Calculated properties

Formula	Space group	System	Theory	Remark	Result
Sr4CdCuP2As2	Cm	-	r²SCAN	-	average nearest-neighbor distance around Cu (CN = 3) 2.373 Å; average nearest-neighbor distance around Cd (CN = 3) 2.648 Å
YRu<sub>4</sub>Sn<sub>6</sub>(0 0 1) slab	No. 121	4.9 Å film	PBEsol	-	γ<sub>surf</sub> 1.58 J/m2
L10 VIr	No. 123	Cd substitutional on Ir, 1 in 16	r2SCAN+SOC	-	average DOS within approximately ±0.4 eV of the Fermi level 0.907 states/eV per atom
CoRhPtAl<sub>4</sub>	No. 12	-	HSE06	-	average DOS within approximately ±0.4 eV of the Fermi level 0.257 states/eV per atom; E<sub>mix</sub> (ref. Co<sub>2</sub>PtAl<sub>4</sub> and Rh<sub>2</sub>PtAl<sub>4</sub>, both R-3m) 7.090 meV/atom
V<sub>6</sub>AuSi	No. 200	neutral Si-on-Au antisite defect, 32-atom cell, from the pure elements	r2SCAN+D3(BJ)	doubtful: it includes the strain energy of another functional's geometry	defect formation enthalpy ΔH<sub>f</sub> -1.86 eV
Ba<sub>2</sub>Cu<sub>2</sub>O<sub>3</sub>(1 0 0) slab	No. 12	12.9 Å film	SG4	-	ionization potential (IP) 3.33 eV
Bi<sub>2</sub>PbSnO<sub>6</sub>	No. 146	-	PBEsol	doubtful: the cell is unstable against strain in DFT	G<sub>H</sub> 9.68 GPa; Young's modulus E in the Hill approximation 27.98 GPa; elastic tensor component C<sub>11</sub> 146.7 GPa; elastic tensor component C<sub>12</sub> 132.3 GPa; elastic tensor component C<sub>13</sub> 64.90 GPa; elastic tensor component C<sub>33</sub> 70.50 GPa
BaMgBiH(1 0 0) slab	No. 129	4.7 Å film	HSE06	-	calculated E<sub>gap</sub> 1.61 eV
LiZr3	I4/mmm	neutral Li vacancy, 32-atom cell, Zr-rich	MACE-MPA-0 (machine-learned potential)	-	defect formation enthalpy ΔH<sub>f</sub> 2.27 eV
MgCdSe2	Cm	Ga substituting for Cd (site 2 of 2), 1 in 8	r²SCAN	-	a-axis length 14.16 Å; b 4.280 Å; c-axis length 7.373 Å; average of the 4 shortest interatomic distances from the doping site 2.575 Å; volume change per atom -0.062 %
CdI2-type ZrTe<sub>2</sub>	-	-	rev-vdW-DF2	-	average DOS within approximately ±0.4 eV of the Fermi level 0.347 states/eV per atom
Hf2ZrTaS8	Cm	Se substituting for S (site 6 of 8), 1 in 16	r2SCAN+D3(BJ)	-	average DOS within approximately ±0.4 eV of the Fermi level 0.277 states/eV per atom
SrPdP	No. 198	Ag substitutional on Pd, 1 in 8	HSE06	-	substitution energy E<sub>sub</sub> 1.46 eV
Nb<sub>2</sub>WAlC<sub>2</sub>	No. 186	Sn substitutional on Al, 1 in 8	vdW-DF-cx	doubtful: it includes the strain energy of another functional's geometry	substitution energy E<sub>sub</sub> 0.80 eV
PdAu<sub>2</sub>In	No. 119	-	r²SCAN	-	atomic volume 17.5 Å3/atom
Ni3In	P63/mmc	-	r2SCAN+SOC	-	net spin moment 0.21 Bohr magnetons per atom
Fe3O4	I41/amd	Re substituting for Fe (6-fold site), 1 in 12	TASK	doubtful	average DOS within approximately ±0.4 eV of the Fermi level 0.500 states/eV per atom; spin polarisation near the Fermi level -100 %; total magnetization of the cell 47 μB; maximum local spin moment 4.057 μB
Hf<sub>4</sub>FePt(1 0 1) slab	No. 124	8.3 Å film	vdW-DF3-opt2	-	work function 4.10 eV
CdHgV<sub>2</sub>O<sub>6</sub>	No. 1	-	HSE06+D3(BJ)	-	atomic volume 14.8 Å3/atom
V<sub>6</sub>Ni<sub>7</sub>	No. 166	neutral vacancy on the Ni sublattice (6-fold site), 52-atom cell	r²SCAN	-	average displacement of first-nearest-neighbor atoms away from the defect site -0.125 Å; greatest distance moved by any host atom 0.143 Å
Au<sub>3</sub>Cu<sub>2</sub>(0 0 1) slab	No. 12	13.4 Å film	HSE03+SOC	-	average DOS within approximately ±0.2 eV of the Fermi level 0.265 states/eV per atom
MgTl<sub>2</sub>SiSe<sub>4</sub>	No. 121	-	LDA	-	atomic volume 24.4 Å3/atom
double perovskite Ba<sub>2</sub>CaTeO<sub>6</sub>(1 1 0) slab	-	11.8 Å film	HSE06	-	calculated min. direct gap 3.806 eV
GaAl7P8	P-42m	neutral Al vacancy (site 3 of 4), 64-atom cell, from the pure elements	PET-OMat-S (machine-learned potential)	-	defect formation enthalpy ΔH<sub>f</sub> 5.04 eV